DFT results

bixbyite dysprosium oxide, substitutional Pd impurity at the Dy site, on the 8a site with 6 O neighbours at a mean 2.28 Å
functional: HSE06
emission width at 300 K (electron capture at charge 0): 0.77 eV

Sc/Cl co-substituted tetragonal ZrO2 of space group P42/nmc, with Sc on 3.12% of cation sites and Cl on 1.56% of anion sites, stress-free, one quasi-random Zr31ScO63Cl cell
functional: LDA
remark: the same calculation in r2SCAN+rVV10 missed its lab check
energy relative to the polar Pca21 phase: 29.5 meV per formula unit

(2×1)-reconstructed silicon (100) surface with one hydrogen atom bonded to each dimer atom, one impact of a neutral 50 eV Ar atom, incident at 75° from the normal, on a line that passes 1.98 Å from H 1.4 Å above the top and 1.01 Å from H 1.4 Å above the top, slab at 0 K, depths below the host's highest atom, negative above it
functional: r2SCAN molecular dynamics
remark: one trajectory, not a mean
distance from the projectile to its nearest atom (at 26 fs): 2.30 Å
distance from the projectile to its nearest atom (at 30.2 fs): 1.85 Å
distance from the projectile to its nearest atom (at 36.2 fs): 1.68 Å
distance from the projectile to its nearest atom (at 74.1 fs): 2.97 Å
distance from the projectile to its nearest atom (at 125.2 fs): 2.48 Å
distance from the projectile to its nearest atom (at 176 fs): 1.93 Å

amorphous oxide of In and Zn in the atomic ratio 1:2, O atom (neighbours Zn at 1.98 Å (which has 4 O), In at 2.18 Å (5 O), In at 2.23 Å (6 O), Zn at 2.24 Å (3 O); 3.2 Å from the defect) at an O vacancy (charge 0; the missing O was bonded to 3 Zn; nearest metals Zn at 1.5 Å, Zn at 1.7 Å, Zn at 1.7 Å, Zn at 2.9 Å and Zn at 3.2 Å), 1 eV broadening, energy scale calibrated to ZnO's measured peak
functional: LAK with a full core hole on r2SCAN geometries
remark: such values missed their lab check; a learned potential made the glass
onset of the O K-edge absorption (where the cross-section reaches 0.25 Mb): 531.41 eV
centroid of the O K-edge absorption (over 528 to 548 eV): 538.10 eV
peak energy of the O K-edge absorption (1st of 2 peaks): 533.0 eV
peak energy of the O K-edge absorption (2nd of 2 peaks): 546.1 eV

bare GaAs(110), etch step *GaCl + Cl2(g) → *GaCl-Cl + Cl (on 1 As), where Cl is shared with Ga (Cl2 splitting its Cl-Cl bond; once the site has reacted with 1 Cl2), 1.35 nm² cell
functional: r2SCAN+rVV10
remark: the molecule first splits at other atoms; the saddle covers only a later part of the step; charges from the smooth valence density
total Bader charge of the atoms that came from the gas (at the transition state): -1.09 e

Ti-site Bi in amorphous TiN, mean over sites
functional: PBEsol on r2SCAN geometries
remark: not checked against measurements; a learned potential made the glass
substitution energy (against bulk Bi and bulk Ti): 5.76 eV

corundum (alumina), Hf–Y complex (Hf_Al–Y_Al), charge +1, atom: O with 2 Al at 1.87 to 1.88 Å, 1 Hf at 2.09 Å and 1 Y at 2.36 Å, 2.1 Å from the defect
functional: PBEsol ΔSCF on r2SCAN geometries
remark: such values missed their lab check
core-level O 1s binding-energy shift (relative to the perfect crystal): 0.15 eV

transformation of HF plus SiF3(CH2CH2SiH3) into SiH3(CH2CH3) plus SiF4 under aqueous conditions, undissociated molecules at 1 mol/L in pure water, no explicit solvent
functional: LC-ωPBE-D3(BJ)/SMD//B3LYP-D4
remark: checked against only a few measurements; the continuum hydrates HF too weakly
Gibbs energy of reaction at 25 °C: -96.1 kJ/mol

*SiCl2F → *SiCl2 + *F on the Co/Si-terminated CoSi2(110) facet
functional: r2SCAN+rVV10//rev-vdW-DF2
remark: not checked against measurements
reaction energy (each species adsorbed separately): 0.29 eV

Si3H8* dissociation into SiH3SiHSiH3* and H* on the Si-terminated (112) surface of tetragonal MoSi2 with 6.5 preadsorbed Br atoms per nm², 1.24 nm² cell
functional: harmonic transition-state theory on r2SCAN+rVV10//rev-vdW-DF2
remark: the same calculation in rev-vdW-DF2 missed its lab check on clean surfaces' barriers; the surface itself rearranges; the layer rearranges into a higher form than its reference, and a lower one may exist; the layer has a lower arrangement that the search missed
log10 of the backward rate constant in s⁻¹ (300 °C, per site at unit coverages): 1.8

ferroelectric orthorhombic hafnium oxide, N–Ta complex (N_O–Ta_Hf), charge 0, at a 4-fold site of O, C1 symmetry
functional: RPBE at r2SCAN's lattice
bond length N-Ta (at the defect): 1.986 Å

hydroxylated α-cristobalite SiO2(101) (single silanols, 4.9 OH/nm²), band of the Si-O stretch of OH bonded to Hf and Si (one mode per cell) at the reacting site before the step O-HfCl3* + iPrOH → O-HfCl2(OiPr)* + HCl (earlier: HfCl4 binds at O-H and loses Cl as HCl), 1.6 nm² cell
functional: rev-vdW-DF2
mean length of the stretching bonds: 1.688 Å